compound  symmetry  case  functional  remark  substitution energy [eV]
trigonal mercury telluride (HgTe)  P3₂21  aluminum on the mercury site (Al_Hg), 1 of 12 replaced  r²SCAN  -  -0.1
monoclinic GaZn₂NiIr₂Zr₃  Cm  scandium on the zirconium site (Sc_Zr) (site 1 of 2), 1 of 9 replaced  GGA-PBEsol  -  0.0
monoclinic platinum ditelluride (PtTe₂)  C2/m  gallium on the platinum site (Ga_Pt), 1 of 12 replaced  optB88-vdW  doubtful: it includes the strain energy of another functional's geometry  0.0
tetragonal Ni₂HfSi₂  I4/mmm  calcium on the hafnium site (Ca_Hf), 1 of 5 replaced  r²SCAN  -  0.9
Nb5Si3  Fmmm  Ga substituting for Si (9-fold site), 1 in 12  r²SCAN  -  0.8
rhombohedral InAgSeTe  R3m  iodine on the tellurium site (I_Te), 1 of 7 replaced  GGA-PBEsol  -  -0.6
rhombohedral AlInPSb  R3m  magnesium on the indium site (Mg_In) (next to 4 Sb), 1 of 8 replaced  SevenNet-0+D3(BJ) (machine-learned potential)  -  -0.7
hexagonal nickel nitride (Ni₃N)  P6₃22  cobalt on the nickel site (Co_Ni), 1 of 18 replaced  r²SCAN  -  0.4
hexagonal tungsten disilicide  -  titanium on the silicon site (Ti_Si), 1 of 18 replaced  r2SCAN+D3(BJ)  -  0.2
chalcopyrite magnesium silicon phosphide  -  hafnium on the magnesium site (Hf_Mg), 1 of 10 replaced  r²SCAN  -  1.8
tetragonal ZnPd₉Zr₂  P4/mmm  titanium on the zirconium site (Ti_Zr), 1 of 4 replaced  r²SCAN  -  0.8
tetragonal NiFeMn₂  P4/mmm  ruthenium on the iron site (Ru_Fe), 1 of 8 replaced  r²SCAN  -  -0.4